Q: What does PBEsol give for NaInW₂O₈ (No. 3) (lattice parameters set to CuInW₂O₈ values)?
A: The theoretical band gap is 3.13 eV.

Q: What does PW91 give for Li₂Pt₄BiAsO₈ (No. 99)?
A: The theoretical smallest direct gap is 0.904 eV.

Task: estimate the vdW-DF2 result for Ir₄ZnAlB₄ (No. 12).
Answer: density of states within about 0.2 eV of the Fermi level 0.208 states/eV per atom

Task: estimate the MACE-MPA-0 (machine-learned potential) result for La₂RuAlO₆ (No. 12).
Answer: volume 12.0 Å³/atom

Task: estimate the PBE result for ordered Mg₀.₂₅Cd₀.₂₅Zn₀.₅Te (No. 115).
Answer: volume 32.4 Å³/atom

Q: What does PBE give for Hf2TiMoSi2 (P21/m) (+2.4% biaxial strain in the (010) plane, other dimensions held)?
A: The density of states within about 0.4 eV of the Fermi level is 0.603 states/eV per atom, the spin polarisation near the Fermi level is -11.37 %, the largest spin moment on one atom is 0.321 μB, the energy relative to the unstrained cell is 21.24 meV/atom and the mean in-plane stress, positive in tension is 8.123 GPa.

Q: What does PET-OMat-S (machine-learned potential) give for Ag3Bi2AsS6 (P-3m1) (remark: without LO-TO splitting)?
A: The top optical phonon is 249 cm-1.

Q: What does r2SCAN+rVV10 give for MoTiN2 (P4/mmm) (remark: doubtful)?
A: The density of states within about 0.2 eV of the Fermi level is 0.568 states/eV per atom.

Q: What does LDA give for a sheet of ordered TiS₁.₅Se₀.₅ (uniaxial strain ε_xx = -2%, x ∥ shortest lattice vector)?
A: The electron affinity is 6.09 eV.

Q: What does PBEsol give for ordered Ta₀.₅Nb₀.₅C (No. 166)?
A: The density of states within about 0.2 eV of the Fermi level is 0.332 states/eV per atom and the mean Fermi velocity is 7.574 10⁵ m/s.

Task: estimate the MACE-MPA-0 (machine-learned potential) result for Cd₂MnSeTe₂ (No. 44) (-3% biaxial strain in (001), no Poisson relaxation).
Answer: energy relative to the unstrained cell 15.87 meV/atom and mean in-plane stress, positive in tension -2.732 GPa

Q: What does PET-OMat-S (machine-learned potential) give for RuCoNi (No. 156)?
A: The bulk modulus is 202 GPa.

In experiments on Ge (diamond, Fd-3m), the bulk modulus is 77.2 GPa (298 K).
Q: What does GFN1-xTB (tight binding) give for R8 Ge?
A: The bulk modulus is 60 GPa.

Q: What does rev-vdW-DF2 give for PbBrI (No. 160)?
A: The volume is 39.0 Å³/atom.

Task: estimate the PBE0@PBE result for ZnCd₂F₂Br₄ (No. 139).
Answer: theoretical band gap 3.77 eV

Q: What does CHGNet 0.3.0 (machine-learned potential) give for FePdAgIn (No. 216) (pressurized to 8 GPa)?
A: The volume is 15.9 Å³/atom.

Task: estimate the optB88-vdW result for InAlO2 (R-3m).
Answer: theoretical band gap 0.00 eV

Q: What does PBEsol give for a sheet of GeS (remark: doubtful)?
A: The mean electron mass is 0.17 m_e.

Task: estimate the r2SCAN result for HfTa₂Nb₂C₅ (No. 8) (remark: doubtful: it includes the strain energy of another functional's geometry).
Answer: energy of formation -0.81 eV/atom

Task: estimate the r2SCAN result for Pt3Ni3Ge2Si (Pm) (-4.5% biaxial strain in the (001) plane, other dimensions held).
Answer: density of states within about 0.2 eV of the Fermi level 0.215 states/eV per atom

Task: estimate the GW (G0W0 from PBE) result for ordered Hf₀.₅Ti₀.₅O₂ (No. 109) (+2.25% biaxial strain in (001), no Poisson relaxation).
Answer: theoretical smallest direct gap 4.053 eV

Q: What does rev-vdW-DF2 give for Si₂CSn (No. 160)?
A: The volume is 17.1 Å³/atom.

Q: What does CHGNet 0.3.0+D3(BJ) (machine-learned potential) give for 24R-ZnS (R3m) (-1% uniaxial strain along [0001])?
A: The energy relative to the unstrained cell is 0.630 meV/atom and the uniaxial stress, positive in tension is -0.993 GPa.

Task: estimate the PBE result for HfNbO₄ (No. 59) (+1.5% biaxial strain parallel to (001)).
Answer: lattice constant a 3.628 Å, lattice constant b 3.646 Å, lattice constant c 10.31 Å, density 8.169 g/cm³, mean distance to the nearest neighbour 2.065 Å and shortest distance from O to its first shell of neighbours 2.054 Å